{"formula": "Mg substituting for Hf in a TiN(001)/monoclinic HfO2(010)/TiN(001) stack", "case": "monoclinic HfO2 region, 3.2 Å away from the last atomic plane of the electrode at interface 1, bonded to 7×O, 9.4×10¹³ cm⁻²", "xc": "LAK", "remark": "one site in one model; only its sign was checked against measurements", "electron barrier shift (positive for an increase in effective work function) [eV]": 0.41}
{"formula": "F-for-O substitution in the TiN(001)/a-ZrO2/TiN(001) stack", "case": "at interface 1, 2.0 Å away from the last atomic plane of the electrode, bonded to 1×Ti and 3×Zr, 8.6×10¹³ cm⁻²", "xc": "DFT-r2SCAN", "remark": "one site in one model; includes another atom's leaving its site; includes a wider rearrangement of the stack; the oxide holds a little charge at the Fermi level; only its sign was checked against measurements", "electron barrier shift (positive for an increase in effective work function) [eV]": -0.11}
{"formula": "C_O in an MIM capacitor (orthorhombic Hf0.5Zr0.5O2 insulator, TiN(111) electrodes)", "case": "at interface 1, 1.4 Å away from the last atomic plane of the electrode, bonded to 3×Ti and 1×Zr, 6.3×10¹³ cm⁻²", "xc": "DFT-r2SCAN", "remark": "one site in one model; the defect moves or rebonds away from this site; the oxide holds a little charge at the Fermi level; only its sign was checked against measurements", "electron barrier shift (positive for an increase in effective work function) [eV]": -0.01}